DFT results

Crystal, Case, Method, Remark, Maximum E_recoil over all Mg atoms of the slab [eV], Maximum E_recoil over all O atoms of the slab [eV]
clean MgO(100), "one impact of a neutral 15 eV Ar atom, incident along the normal, on a line that passes 1.09 Å from O at the top and 1.11 Å from Mg at the top, slab at 0 K", r2SCAN molecular dynamics, "the total energy wasn't well conserved; one trajectory, not a mean", 3.32, 2.19